DFT results

crystal & symmetry & case & method & remark & result \\
\hline
wurtzite AlN & P63mc, #186 & substitutional Be impurity at the Al site next to a substitutional S impurity at the N site, charge +1, spin 1/2, about Cs symmetry, nucleus: N with 4 Al at 1.89 to 1.90 Å, 2.89 Å from the atom with the most spin, mean of 2 alike & r²SCAN on HSE06 geometries & in a test radical the isotropic part was over 25% off the all-electron value & ¹⁴N isotropic hyperfine coupling constant 4.66 MHz; nitrogen-14 anisotropic hyperfine parameter (A∥ − a)/2 2.90 MHz \\
c-BN & - & substitutional Be impurity at the B site next to a N vacancy, charge -1, spin 1/2, about Cs symmetry, nucleus: N with 4 B at 1.54 to 1.56 Å, 1.54 Å from the atom with the most spin, mean of 2 alike & HSE06 & - & ¹⁴N isotropic hyperfine coupling constant 4.45 MHz; nitrogen-14 anisotropic hyperfine parameter (A∥ − a)/2 1.33 MHz; ¹⁴N NQCC 0.18 MHz; EFG asymmetry (V_xx − V_yy)/V_zz 0.34; ∫(ρ↑ − ρ↓) dV over the atom's Voronoi cell 0.023 electrons; PAW-sphere s spin population of the atom 0.001 electrons \\
wurtzite GaN & P63mc, #186 & substitutional Cd impurity at the Ga site next to a substitutional P impurity at the N site, charge 0, spin 1/2, about Cs symmetry, nucleus: N with 4 Ga at 1.94 to 1.96 Å, 3.17 Å from the atom with the most spin, mean of 2 alike & PBEsol on HSE06 geometries & - & ¹⁴N isotropic hyperfine coupling constant 5.04 MHz; nitrogen-14 anisotropic hyperfine parameter (A∥ − a)/2 2.55 MHz; ¹⁴N NQCC 0.39 MHz; ∫(ρ↑ − ρ↓) dV over the atom's Voronoi cell 0.051 electrons \\